Compound & Symmetry & Functional & Result \\
\hline
Rb$_2$SrMnBr$_6$ & Fm$\bar{3}$m & r2SCAN+U+rVV10 & net magnetic moment μ 0.00 Bohr magnetons per atom \\
YIn$_3$Se$_4$ & R$\bar{3}$m & r2SCAN+rVV10 & volume 27.0 Å3/atom \\
orthorhombic K₂PdI₂Br₂ & Pmm2 & r2SCAN+rVV10 shifted to the HSE06 gap & calculated onset energy in excess of the band gap E$_g$ 0.99 eV; direct optical absorption onset E$_{onset}$ at 10 μm⁻¹ 3.01 eV; α$_{direct}$ at λ = 589 nm 0.0055 per μm; ideal solar cell efficiency η (thickness L = 0.5 μm, direct absorption) 5.9 % \\
W$_6$AlGe & Pm$\bar{3}$ & DFT-r2SCAN & average QTAIM charge of W -0.21 e; average QTAIM charge of Al 1.81 e; average QTAIM charge of Ge -0.55 e \\
Na$_5$NpSe$_6$ & C2/m & r2SCAN+rVV10 & volume 25.1 Å3/atom \\
monoclinic MnH₂P₂O₇ & C2/c & r2SCAN+U & shear modulus μ 33.9 GPa; Young's modulus (Y) 86.1 GPa; negative ratio of transverse to axial strain 0.27; calculated density 2.96 g/cm³; bulk modulus of elasticity 59.2 GPa; universal anisotropy index (5G_V/G$_R$ + K$_V$/K$_R$ − 6) 0.99 \\
YSc$_2$N & R$\bar{3}$m & DFT-r2SCAN & max. atomic-sphere spin moment m$_s$ 0.28 Bohr magnetons \\
Ba$_8$IrPdAu$_2$ & P2/m & DFT-r2SCAN & volume 45.9 Å3/atom \\
Np$_4$PuS$_{10}$ & I4/m & DFT-r2SCAN & S 3p electron count per atom (filled states) 4.4; barycentre of the filled part of the S 3p band referenced to the valence band edge E$_v$ -2.42 eV \\
YFeCrO$_5$ & P2$_1$/c & r2SCAN+U shifted to the HSE06 gap & calculated onset energy in excess of the band gap E$_g$ 0.73 eV; direct optical absorption onset E$_{onset}$ at 10 μm⁻¹ 2.62 eV; α$_{direct}$ at λ = 589 nm 0.00 per μm; ideal solar cell efficiency η (thickness L = 0.5 μm, direct absorption) 9.3 % \\
AcMgSnBr & R-3m & r2SCAN+rVV10 shifted to the HSE06 gap & index of refraction at 589 nm for light polarized perpendicular to the c-axis 4.80; index of refraction along c at a wavelength of 589 nm 4.32 \\
CaPtCu & Imma & DFT-r2SCAN & spectral width of the indefinite-permittivity range 0.00 eV; mean ε2 over 800–2500 nm (interband only, no Drude term) 38 \\
LaRh$_6$Ga$_{12}$ & R$\bar{3}$m & DFT-r2SCAN & worst-axis ρ$_{0λ}$ 31.5 ×10⁻¹⁶ Ω m² \\
Hf$_6$NbIn$_5$ & Cmmm & DFT-r2SCAN & lightness in the CIE L*a*b* color space 77; a* coordinate in CIELAB color space 0.00; b* 0.00; C* 1 \\
Ni$_6$Ge$_2$P & P$\bar{6}$2m & DFT-r2SCAN & intraband plasma frequency 3.90 eV; √⟨v_F²⟩ 5.59 ×10⁵ m/s; electrical resistivity times electron MFP 18.9 ×10⁻¹⁶ Ω m²; ω$_p$,min 3.49 eV; largest intraband plasma frequency 4.09 eV; ρλ along the most favorable axis 16.6 ×10⁻¹⁶ Ω m² \\
CaY$_2$Zr$_3$N$_6$ & C2/m & DFT-r2SCAN & Y 4d electron count per atom (filled states) 1.6; yttrium 4d band centre (filled states only, Fermi level at zero) -3.83 eV; Zr 4d electron count per atom (filled states) 2.2; zirconium 4d band centre (filled states only, Fermi level at zero) -4.25 eV; N 2p electron count per atom (filled states) 4.2; nitrogen 2p band centre (filled states only, Fermi level at zero) -4.16 eV \\
La3Ru8B6 & Fmmm & DFT-r2SCAN & B 2p electron count per atom (filled states) 2.3; boron 2p band centre (filled states only, Fermi level at zero) -3.46 eV \\
La$_2$PdAu & Amm2 & DFT-r2SCAN & imaginary part of the interband dielectric function at 0.5 eV 63; imaginary part of the interband dielectric function at 0.75 eV 33; imaginary part of the interband dielectric function at 1 eV 24; imaginary part of the interband dielectric function at 1.25 eV 20; imaginary part of the interband dielectric function at 1.5 eV 16; imaginary part of the interband dielectric function at 2 eV 12 \\
Zn$_3$Ga$_7$ & C2/m & DFT-r2SCAN & E$_f$ 0.12 eV atom⁻¹ \\
MnScIrO$_6$ & P$\bar{3}$1c & r2SCAN+U & distance between the nearest iridium and oxygen atoms 1.96 angstrom; distance between the nearest manganese and oxygen atoms 1.96 angstrom; distance between the nearest scandium and oxygen atoms 2.07 angstrom \\
Li$_2$PbGeSe$_2$S$_2$ & C2 & DFT-r2SCAN & avg. Bader vol. (Li) 3.9 Å³; avg. Bader vol. (Pb) 26.3 Å³; avg. Bader vol. (Ge) 13.6 Å³; avg. Bader vol. (Se) 35.4 Å³; avg. Bader vol. (S) 31.9 Å³ \\
Na$_2$PbCeSe$_4$ & P2/m & r2SCAN+rVV10 & Se 4p electron count per atom (filled states) 4.7; barycentre of the filled part of the Se 4p band referenced to the valence band edge E$_v$ -1.93 eV \\
HoTi$_2$Ga$_4$ & I4/mmm & DFT-r2SCAN & volume 17.5 Å3/atom \\
Li$_6$ReO$_6$ & P$\bar{1}$ & DFT-r2SCAN & avg. Bader vol. (Li) 3.0 Å³; avg. Bader vol. (Re) 9.3 Å³; avg. Bader vol. (O) 15.5 Å³ \\